First-principles data

At the BEEF-vdW level, La8P4SeS2 (C2/m) shows a D(E) averaged from about 0.4 eV below to about 0.4 eV above E_F of 0.637 states/eV per atom and an alloy formation enthalpy from the C2/m parent compounds La8P4S3 and La8P4Se3 of -1.030 meV atom⁻¹.
According to OFR2, Cr-site Ti (Ti_Cr) (site 2 of 2) in Cr2AlC (#160) (1-in-14 replacement) has a D(E) averaged from about 0.4 eV below to about 0.4 eV above E_F of 0.817 states/eV per atom.
At the N12 level, Co3AsO8 (#166) shows a D(E) averaged from about 0.4 eV below to about 0.4 eV above E_F of 0.713 states/eV per atom, a spin polarisation near the Fermi level of -50.56 % and a largest local magnetic moment (spin contribution) of 0.449 Bohr magnetons.
At the PBEsol level, the neutral Hf vacancy (V_Hf) (14-fold site) in Hf6MnAs2 (#157) (27-atom supercell) shows a D(E) averaged from about 0.4 eV below to about 0.4 eV above E_F of 0.777 states/eV per atom, a total magnetic moment per cell of 0.000 Bohr magnetons and a largest local magnetic moment (spin contribution) of 0.000 Bohr magnetons.